According to DFT-LDA, the neutral point defect Cd$_{\mathrm{i}}$ in CsCd$_4$P$_3$ (#123) (supercell size: 32 atoms, reference: pure elements) (remark: doubtful: it includes the strain energy of another functional's geometry) has an E$_{form}$ of 1.62 eV.
At the r²SCAN+SOC level, the neutral point defect Ge$_{\mathrm{i}}$ in NaInGe (#216) (supercell size: 24 atoms, reference: pure elements) shows an E$_{form}$ of 2.29 eV.
At the optB86b-vdW level, the neutral point defect H$_{\mathrm{i}}$ in Au$_{14}$ZnIn (#123) (supercell size: 32 atoms, reference: pure elements) (remark: doubtful: it includes the strain energy of another functional's geometry) shows an E$_{form}$ of 0.87 eV.
According to HSE06 hybrid DFT, the neutral point defect V$_{\mathrm{As}}$ (5-fold site) in neptunium diarsenide (NpAs$_2$) (#129) (in the arsenic-rich limit, using a cell of 24 atoms) (remark: doubtful: it includes the strain energy of another functional's geometry) has an E$_{form}$ of 1.53 eV.
According to r²SCAN+rVV10, the neutral point defect V$_{\mathrm{Sr}}$ (next to 4 S and 2 Se) in ordered SrS$_{0.2}$Se$_{0.8}$ (#139) (supercell size: 30 atoms, reference: pure elements) (remark: doubtful: it includes the strain energy of another functional's geometry) has an E$_{form}$ of 7.88 eV.
According to r²SCAN+D4, a neutral Cs self-interstitial (Csᵢ) in HgRbCsF₆ (P3m1) (27-site supercell, all Δμ = 0 relative to the elemental phases) has an E$_{form}$ of -2.51 eV.
According to SOGGA, the neutral point defect V$_{\mathrm{Se}}$ (site 2 of 2) in Cd$_7$S$_4$Se$_2$Te (#160) (supercell size: 42 atoms, reference: pure elements) (remark: doubtful: it includes the strain energy of another functional's geometry) has an E$_{form}$ of 2.97 eV.
At the HSE06 hybrid DFT level, the neutral point defect Ag$_{\mathrm{Zr}}$ in ZrPd$_5$Ag$_2$ (#139) (supercell size: 32 atoms, reference: pure elements) (remark: doubtful: it includes the strain energy of another functional's geometry) shows an E$_{form}$ of 3.23 eV.